First-principles data

CrLaSb3(010) surface (space group Pbcm), outermost layer a half layer of La2Sb2, subsurface 2 Cr and, on the other side, outermost layer Sb, subsurface a half layer of La2Sb2 and Sb by r2SCAN+rVV10 => mean surface energy γ 0.92 J/m², mean tensile surface stress τ (in-plane average) 0.8 N/m
AlTi3C(001) surface (space group Cmcm), outermost layer TiAl, subsurface Ti by r²SCAN => WF 4.09 eV